Simulation summary

With r2SCAN, we obtain for Pb replacing Ge in Cu₂CdGeSe₂Te₂ (C2, no. 5) (1-in-4 replacement) an energy of substitution of 0.19 eV.

With r2SCAN, we obtain for Ge replacing In in Co₄InSe₈ (F4̄3m, no. 216) (1-in-4 replacement) an energy of substitution of 0.31 eV.

Calculations on In replacing Ga (site 3 of 3) in Sr₂IrPt₃Ga₄ (C222, no. 21) (1-in-12 replacement) with PET-MAD-S 1.6 (machine-learned potential) yield an energy of substitution of 0.74 eV.

With BEEF-vdW, we obtain for Hg replacing Zn in MgPd₉Zn₂ (P4/mmm, no. 123) (1-in-8 replacement) (remark: doubtful: it includes the strain energy of another functional's geometry) an energy of substitution of 1.06 eV.

With PBEsol, we obtain for Ga substituting for Ge in Cr3GeC (Cmcm) (1 in 6) an energy of substitution of 0.21 eV.

Calculations on Na substituting for Sc in AlB2-type ScB2 (P6/mmm) (1 in 8) with r2SCAN yield an energy of substitution of 4.00 eV.

Calculations on Sn replacing Ge in Ag₂CdGeS₄ (Pna2₁, no. 33) (1-in-4 replacement) with SG4 (remark: doubtful: it includes the strain energy of another functional's geometry) yield an energy of substitution of 0.03 eV.

Calculations on Ru replacing Mg in magnesium metasilicate ilmenite (1-in-14 replacement) with PBEsol yield an energy of substitution of 6.23 eV.

Calculations on Cl substituting for P (site 3 of 4) in beta-ZnP2 (P21/c) (1 in 16) with LAK (remark: doubtful: it includes the strain energy of another functional's geometry) yield an energy of substitution of 0.54 eV.

With r²SCAN+D3(BJ), we obtain for Cl substituting for Se in Hf2TaS4Se2 (P-1) (1 in 8) an energy of substitution of -0.93 eV.

With MACE-MPA-0 (machine-learned potential), we obtain for Sn replacing Sb in Zr₅Ga₂Sb (Fmmm, no. 69) (1-in-4 replacement) an energy of substitution of 0.61 eV.

With PET-OMat-S (machine-learned potential), we obtain for Sb replacing Sn (site 1 of 3) in TiFe₆Sn₆ (P6/mmm, no. 191) (1-in-18 replacement) (remark: not the ground state) an energy of substitution of 0.10 eV.

With PBEsol, we obtain for Al substituting for As in Zr3CAs (Cmcm) (1 in 6) an energy of substitution of 2.45 eV.

With PBEsol, we obtain for Cd replacing In (site 1 of 2) in ScInO₃ (R3, no. 146) (1-in-8 replacement) an energy of substitution of 3.11 eV.

Calculations on As replacing S (site 3 of 4) in Cd₆ZnS₄Se₃ (R3m, no. 160) (1-in-12 replacement) with PBEsol (remark: doubtful: it relaxed to a cell whose proportions differ from the given one's by over 8%) yield an energy of substitution of 2.30 eV.

Calculations on Ta substituting for Sc in ScRuGa5 (P4/mmm) (1 in 4) with HSE06 yield an energy of substitution of 1.79 eV.

Calculations on Co replacing Pt (next to 6 Zn) in La₂Pt₅Zn₅ (Pmmm, no. 47) (1-in-10 replacement) with r2SCAN yield an energy of substitution of 2.17 eV.

With GAM, we obtain for Hf replacing Mo in NbMo₂Si₆ (C222, no. 21) (1-in-8 replacement) (remark: doubtful: it includes the strain energy of another functional's geometry) an energy of substitution of 1.07 eV.

Calculations on N replacing O (next to 2 Ir and 1 W) in IrWO₅ (Amm2, no. 38) (1-in-20 replacement) with r²SCAN-L (remark: doubtful: it includes the strain energy of another functional's geometry) yield an energy of substitution of 2.56 eV.

With PBEsol, we obtain for Ru substituting for Ir in D019 WIr3 (P63/mmc) (1 in 18) an energy of substitution of -0.03 eV.

With PET-MAD-S 1.6 (machine-learned potential), we obtain for In replacing Ga in Ca₂Mg₃Ga (R3̄m, no. 166) (1-in-4 replacement) an energy of substitution of -0.35 eV.

Calculations on Fe replacing Pt in Cs₂PtH₄ (P4₂/mnm, no. 136) (1-in-4 replacement) with PBEsol yield an energy of substitution of 3.38 eV.

Calculations on S replacing O (site 2 of 4) in Ti₃SnO₈ (P2, no. 3) (1-in-16 replacement) with r2SCAN yield an energy of substitution of 4.60 eV.

Calculations on Ta replacing W in WCrCo₂ (P4/mmm, no. 123) (1-in-8 replacement) with r²SCAN+SOC yield an energy of substitution of -0.42 eV.